{"compound": "BaTa₂O₆ (barium tantalum oxide)", "space_group": "P3̄1m", "system": "neutral missing O atom (V_O)", "method": "r2SCAN meta-GGA", "ΔM_tot per vacancy [Bohr magnetons]": 0.00}
{"compound": "zircon-type TaBO₄", "system": "neutral missing O atom (V_O)", "method": "r2SCAN meta-GGA", "ΔM_tot per vacancy [Bohr magnetons]": 0.00}